{"formula": "calcium tellurate", "sg": "Pbcn, No. 60", "xc": "DFT-r2SCAN", "formation energy [eV per atom]": -1.96}
{"formula": "CsLaZnTe3", "sg": "Cmcm, No. 63", "observed": "band gap 2.12 eV (orthorhombic, approximate)", "xc": "DFT-HSE06", "calculated band gap [eV]": 2.32}
{"formula": "VPt8", "sg": "I4/mmm", "case": "(411) surface", "xc": "DFT-r2SCAN", "surface energy [J/m²]": 1.95}
{"formula": "Bi2GeO5", "sg": "Cmc21, No. 36", "case": "element: O, face: (3 1 0)", "xc": "r²SCAN+rVV10", "energy of a vacancy of O in a face [eV]": 1.76}
{"formula": "2H-molybdenum ditelluride", "sg": "P63/mmc, No. 194", "observed": "band gap 1.0 eV (2H, indirect, bulk)", "xc": "G0W0 with spin-orbit coupling", "calculated band gap [eV]": 1.05}
{"formula": "MgZrBi", "sg": "P4/nmm, No. 129", "xc": "DFT-r2SCAN", "formation energy [eV per atom]": -0.44}
{"formula": "B20 CoGe", "sg": "P213", "case": "(100) surface, no spin", "xc": "DFT-r2SCAN", "work function [eV]": 4.54}
{"formula": "BiInTe", "sg": "Pnma, No. 62", "case": "wavelength: 589", "xc": "HSE06 with independent particles", "absorption coefficient at 589 nm on HSE06's bands [per μm]": 25.04, "electronic permittivity by independent particles on HSE06's bands": 13.73}
{"formula": "FeSi-type RuSi", "sg": "P213", "case": "interstitial C", "xc": "the study of a defect (r²SCAN, against HSE06's band edges)", "defect's formation energy in mid-gap, under the growth that favours it [eV]": 4.21, "interstitial's formation energy in mid-gap, from its element [eV]": 4.21}
{"formula": "β-Al2TiO5", "sg": "Cmcm", "case": "(011) surface", "xc": "DFT-r2SCAN", "adsorption energy of whole H2 in r2SCAN [eV]": -0.07}
{"formula": "SrCa3Hf4O12", "sg": "Pm", "xc": "DFT-HSE06", "calculated band gap [eV]": 6.08}
{"formula": "La2Pd2Pb", "sg": "P4/mbm, No. 127", "case": "neutral palladium vacancy, Pd-rich", "xc": "DFT-r2SCAN", "formation energy [eV]": 1.40}
{"formula": "YNb2Ga4", "sg": "I4/mmm, No. 139", "xc": "DFT-r2SCAN", "magnetic moment [μB per atom]": 0.00}
{"formula": "cryolite-type Na3CuF6", "sg": "P21/c", "xc": "r²SCAN+U+rVV10", "density [g/cm³]": 3.49, "energy above competing phases [meV/atom]": -61}
{"formula": "Bi6O8Te", "sg": "R-3, No. 148", "xc": "DFT-HSE06", "calculated least direct gap [eV]": 2.71, "calculated band gap with spin-orbit coupling [eV]": 2.24, "density [g/cm³]": 7.61, "energy above competing phases [meV/atom]": 26}
{"formula": "Ga4SnSb2Te", "sg": "I-42m, No. 121", "case": "neutral tellurium vacancy, Te-rich", "xc": "DFT-r2SCAN", "formation energy [eV]": 3.16}